Formula; Space group; Case; observed; Theory; Remark; Result
HfGeSi2O8; Imm2; 20 GPa; -; GGA-PBEsol; -; hole mass (harmonic mean over directions) 1.466 m_e
CsGeI2Br; Pmmm; -; -; GGA-PBEsol; -; hole mass (harmonic mean over directions) 0.297 m_e
Cs2PtC2; P-3m1; uniaxial strain ε = +4.5% along [0001]; -; GGA-PBE; doubtful; hole mass (harmonic mean over directions) 0.567 m_e
CsBaI3; Pm-3m; -; -; GGA-PBEsol; doubtful; hole mass (harmonic mean over directions) 1.445 m_e
kalsilite (KAlSiO4); P63; -3% biaxial strain in the (11-20) plane, other dimensions held; -; GGA-PBEsol; doubtful; hole mass (harmonic mean over directions) 2.020 m_e
Mg2HfSnO6; P4/mmm; -; -; WC; doubtful; hole mass (harmonic mean over directions) 1.651 m_e
spinel ZnAl2S4; -; -; -; GGA-PBE; -; hole mass (harmonic mean over directions) 0.631 m_e
ScGa2Al2N5; R3m; 2.5 GPa; -; SCAN; -; hole mass (harmonic mean over directions) 0.674 m_e
Li5TaO5; C2/m; -; -; r²SCAN; doubtful; hole mass (harmonic mean over directions) 1.802 m_e
ordered Ga0.5Al0.5N; P3m1; biaxially strained by +1% in the (0001) plane; -; r²SCAN; -; hole mass (harmonic mean over directions) 0.558 m_e
GeSi2O6; C2; -; -; GGA-PBEsol; doubtful; hole mass (harmonic mean over directions) 3.361 m_e
ordered Sn0.5Si0.5O2; P2; -; -; r²SCAN; doubtful; hole mass (harmonic mean over directions) 5.545 m_e
K5AgSe3; P-62m; -; -; GGA-PBEsol; doubtful; hole mass (harmonic mean over directions) 4.178 m_e
ordered ZnS0.875Se0.125; P3m1; -; -; GGA-PBE; -; hole mass (harmonic mean over directions) 0.439 m_e
K3Na3Cu6As4; Cm; -; -; PBE+D3; -; hole mass (harmonic mean over directions) 0.465 m_e
Ga5AlP4As2; P3m1; -1.6% uniaxial strain along [11-20]; -; GGA-PBEsol; doubtful: the gap is so narrow that the bands may be inverted; hole mass (harmonic mean over directions) 0.188 m_e
AlN; F-43m; -; -; GGA-PBE; doubtful; hole mass (harmonic mean over directions) 0.662 m_e
InPO4; P3121; strained +3% in shear between [1-100] and [11-20]; -; r²SCAN; doubtful; hole mass (harmonic mean over directions) 3.533 m_e
La5ScO9; P3m1; -; -; GGA-PBE; doubtful; hole mass (harmonic mean over directions) 5.821 m_e
KLiBrI; R3m; 1.5 GPa; -; GGA-PBE; doubtful; hole mass (harmonic mean over directions) 0.891 m_e
tetragonal SrWO4; -; -; -; r²SCAN; -; hole mass (harmonic mean over directions) 2.509 m_e
pyrophanite (MnTiO3); R-3; -4.5% biaxial strain in (0001), no Poisson relaxation; unstrained MnTiO3 (I, R-3): ordered moment = 4.55 μB (for Mn, neutron diffraction); GGA-PBEsol; -; "hole mass (harmonic mean over directions) 1.332 m_e; largest spin moment on one atom 3.940 μB; energy relative to the unstrained cell 66.89 meV/atom; mean in-plane stress, positive in tension -23.68 GPa"
ordered GaP0.375As0.625; P2; uniaxial strain ε = -2.25% along [100]; -; GGA-PBEsol; -; "hole mass (harmonic mean over directions) 0.132 m_e; energy relative to the unstrained cell 4.522 meV/atom; uniaxial stress, positive in tension -2.904 GPa"
Ta2O5; Pmm2; biaxially strained by +3.6% in the (001) plane; -; PW91; -; hole mass (harmonic mean over directions) 1.940 m_e